Computed values

LiInSi2O6 (space group C2/c) | r²SCAN | ion-clamped dielectric constant (r²SCAN) 2.91
knorringite (Mg3Cr2Si3O12) | HSE06 | highest Γ-point phonon frequency without LO–TO splitting (HSE06) 1055 1/cm | maximum IR mode intensity calculated with HSE06 4376 km/mol per formula unit | ΣI_IR/V (all modes, HSE06) 81.60 km/mol per Å³ | HSE06 intensity of the strongest IR band as a share of the total IR intensity 27 % | HSE06 frequency of the most intense IR mode 847 1/cm